nickel orthosilicate spinel, Cl-for-O substitution, 1/16 substitution by optB86b-vdW -> net magnetic moment of the simulation cell (spin only) 15 μB, largest on-site spin moment 1.529 μB
Sn<sub>4</sub>Co [I4<sub>1</sub>/acd], (001) facet, film thickness 11.5 Å by PBEsol -> E<sub>vac</sub> − E<sub>F</sub> 4.20 eV
In<sub>2</sub>Ni<sub>6</sub>C [Fm-3m], neutral vacant In site, 36-atom host supercell by r2SCAN+rVV10 -> near-Fermi-level density of states (DOS, window half-width ≈ 0.4 eV) 0.480 states/eV per atom
disilicon carbide [I4<sub>1</sub>/amd], (110) facet, film thickness 5.7 Å by r²SCAN -> E<sub>vac</sub> − E<sub>F</sub> 5.14 eV